Computed values

OH-bearing amorphous SiO2 in reconstructed form, with HF added at 4.1 per nm², recoil ejection of SiF2(OH) from the surface, kick along the outward normal to the group SiF2(OH) as a whole, which has 1 Si-O bond to the surface and whose Si lies 2.76 Å below the highest atom, 1.45 nm² cell at 0 K, one trajectory after a recoil of 15.33 eV
functional: r²SCAN molecular dynamics
remark: a learned potential made the glass
force pulling the SiF2(OH) back (at 8.8 fs): 5.82 eV/Å
force pulling the SiF2(OH) back (at 19.3 fs): 5.83 eV/Å
force pulling the SiF2(OH) back (at 29.8 fs): 5.32 eV/Å
force pulling the SiF2(OH) back (at 43.3 fs): 4.92 eV/Å
force pulling the SiF2(OH) back (at 59.8 fs): 4.19 eV/Å
force pulling the SiF2(OH) back (at 85.3 fs): 2.37 eV/Å